formula  space group  system  functional  remark  result
monoclinic HfO2  P2_1/c  defect pair of the O vacancy and a Lu dopant on a Hf site (V_O–Lu_Hf), charge 0, spin 1/2, on the O site with 3 Hf at a mean 2.08 Å, about C1 symmetry, nucleus: Hf with 7 O at 2.04 to 2.25 Å, 3.38 Å from the atom with the most spin  hybrid DFT (HSE06)  -  spin density integrated over the atom's Voronoi cell 0.005 electrons; Nd↑ − Nd↓ in the atom's PAW sphere 0.004 electrons
SiH2Cl adsorbed on Ni/Si-terminated NiSi(111) precovered with 1.9 dmap per nm²  -  1.54 nm² cell, dmap: 1-dimethylamino-2-propoxide  RPBE//rev-vdW-DF2  the same calculation in rev-vdW-DF2 missed its lab check on clean surfaces; the layer has a lower arrangement that the search missed  energy of formation from SiH4(g), HCl(g) and H2(g) -0.86 eV
amorphous Si3N4 surface bearing 4.3 F nm⁻² and 4.3 NH nm⁻²  -  N atom (bonded to 3 H, and to Si of the surface; donating an H bond to N) of intact adsorbed NH3, coverage 0.86 per nm²  r2SCAN on r2SCAN+rVV10 geometries  one small patch, and a learned potential made the glass; the surface is metastable, as it has a lower form  Bader charge on N in the ground state -1.38 e; Bader charge on N in the core-hole state, including the charge of the hole -1.39 e; change in adsorbate Bader electron population from the ground state to the core-hole state (overestimates electron transfer) 0.19
first transition state in the aqueous cleavage of the Si-H bond of Si(SiH3)3-H (a cluster model of silicon) by HF2⁻  -  2 further explicit waters, etchant at 1 mol/L, associative path; at this point: Si-F forms  ωB97M-V/SMD//B3LYP-D4  -  Si(central)–H(leaving) Wiberg index 0.94; partial charge on the central Si from IAO population analysis 0.20 e; partial charge on the leaving hydrogen from intrinsic atomic orbital analysis -0.12 e; bond order (Wiberg) of the nascent Si–F bond 0.13
H-elimination step cyclo[CCH2CH2CHCCHCH2CH]* → cyclo[CCHCH2CHCCHCH2CH]* + H* on an Pt(111) slab  -  -  optB88-vdW//rev-vdW-DF2  the same calculation in rev-vdW-DF2 missed its lab check  activation barrier relative to the adsorbed reactant 0.90 eV
6-cation-layer unsupported (101) slab of anatase TiO2 (space group I41/amd)  -  2×1 cell, bare, doped with 1 La for Ti and 1 interstitial H per 39 Å² cell, dopants in the outermost cation layer  LDA on r2SCAN+rVV10 geometries  the same calculation in r2SCAN+rVV10 missed its lab check  energy change on moving La from the middle of the film to the given site (negative if favorable) -1.525 eV per La
GaP  -  defect pair of the P vacancy and a Mg dopant on a Ga site (V_P–Mg_Ga), charge -3, spin 1/2, about Cs symmetry, nucleus: P with 4 Ga at 2.36 to 2.38 Å, 6.27 Å from the atom with the most spin, mean of 2 alike  PBEsol on HSE06 geometries  the isotropic part lacks core polarization; in a test radical the isotropic part was over 25% off the all-electron value  isotropic ³¹P hyperfine coupling constant 39.6 MHz; axial hyperfine parameter b of phosphorus-31 (with A∥ = a + 2b) 7.51 MHz
WO(OH)F3 + H2O → WO(OH)2F2 + HF (gas-phase protonolysis)  -  -  ωB97M-V//ωB97X-D3(BJ)  -  Eckart tunneling correction factor for the highest transition state at 100 °C 1; Eckart tunneling correction factor for the highest transition state at 200 °C 1; Eckart tunneling correction factor for the highest transition state at 300 °C 1; Eckart tunneling correction factor for the highest transition state at 400 °C 1
AlH(CH3)2* → Al(CH3)2* + H* on Al/Ni-terminated NiAl(110) with 3.7 Cp/nm² preadsorbed  -  1.64 nm² cell  optB88-vdW//rev-vdW-DF2  the same calculation in rev-vdW-DF2 missed its lab check on clean surfaces' barriers; the layer rearranges into a higher form than its reference, and a lower one may exist; the clean surface's cell may differ in width  coverage-induced shift of the transition-state energy from its clean-surface value, both relative to the gas phase 0.62 eV
amorphous oxide with a metal composition of In:Ga:Zn = 3:1:2  -  O atom (neighbours Zn at 1.95 Å (which has 4 O), In at 2.13 Å (5 O), In at 2.16 Å (5 O), In at 2.17 Å (6 O); 2.59 Å from the defect) at an O vacancy (charge 0; the missing O was bonded to 4 In; nearest metals In at 2.0 Å, In at 2.1 Å, In at 2.2 Å, In at 2.6 Å and Ga at 3.5 Å)  LAK with a full core hole on r2SCAN geometries  such values missed their lab check; a learned potential made the glass; includes a lasting rearrangement of the glass  O K-edge XANES onset shift (same atom, with defect minus without) -0.28 eV; centre-of-gravity shift of the O K-edge absorption spectrum with respect to the same atom in the defect-free cell 0.05 eV
galena (PbS)  -  Ru dopant on a Pb site (Ru_Pb), in the growth that favours it most, with chemical potentials relative to the elements of 0 eV for Ru and -0.23 eV for Pb  r2SCAN+rVV10 with HSE06 band edges  not checked against measurements  defect formation energy at the valence band maximum (q = +3) 1.61 eV; defect formation energy at the valence band maximum (q = +2) 1.64 eV; defect formation energy at the valence band maximum (q = +1) 1.86 eV; defect formation energy at the valence band maximum (q = 0) 2.44 eV; defect formation energy at the valence band maximum (q = -1) 3.63 eV; defect formation energy at the valence band maximum (q = -2) 4.35 eV
transition state of the gas-phase oxidative addition Ru(Me-amd)2(CO) + CH3CH2I → Ru(Me-amd)2(C2H5)I(CO)  -  singlet path; Me-amd: N,N'-dimethylacetamidinate  ωB97X-D3(BJ)  -  C-I distance (breaking bond) 2.50 Å; order of the breaking carbon-iodine bond from Mayer analysis 0.57; interatomic distance R(Ru-C) of the incipient bond 2.54 Å; MBO(Ru···C) for the bond being formed 0.40; interatomic distance R(Ru-I) of the incipient bond 2.73 Å; MBO(Ru···I) for the bond being formed 0.69